{"compound": "fourth transition state in the aqueous cleavage of the Si-N bond of SiF3-NHBH2 (a cluster model of SiBN) by water (helped by H3PO4)", "system": "3 further explicit waters, etchant at 1 mol/L, associative path; at this point: Si-N breaks", "method": "ωB97M-V/SMD//B3LYP-D4", "WBI of the Si–N bond to the leaving group": 0.21, "charge of the central Si in Knizia's intrinsic atomic orbital scheme [e]": 2.08, "net atomic charge of the leaving N from IAO population analysis [e]": -0.81}
{"compound": "the second transition state in the aqueous cleavage of the Si-N bond of Si(NHSiH3)(OH)2-NHSiH3 (a cluster model of silicon nitride) by HF2⁻", "system": "3 further explicit waters, etchant at 1 mol/L, associative path; at this point: 2 H transfers", "method": "ωB97M-V/SMD//B3LYP-D4", "WBI of the Si–N bond to the leaving group": 0.76, "charge of the central Si in Knizia's intrinsic atomic orbital scheme [e]": 1.81, "net atomic charge of the leaving N from IAO population analysis [e]": -1.18}